| compound | symmetry | functional | result |
|---|---|---|---|
| SrRhH5 | Pbcm | r2SCAN | shear modulus G 31.5 GPa; Young modulus 79.3 GPa; negative ratio of transverse to axial strain 0.26; density 4.60 g/cm3; hydrostatic bulk modulus 55.0 GPa; universal anisotropy index A^U 0.12 |
| La₅Rh₂Ge₅ | #12 | r2SCAN | Rh–Ge nearest-neighbor distance 2.52 Å; shortest Ge–Ge bond length 2.68 Å; La–Rh nearest-neighbor distance 2.98 Å; La–Ge nearest-neighbor distance 3.10 Å |
| BaGa₂Al₂ | #129 | r2SCAN | DOS(EF) 0.20 per eV per atom |
| Ti2PtN | Cmcm | r2SCAN | E_form -1.45 eV atom⁻¹ |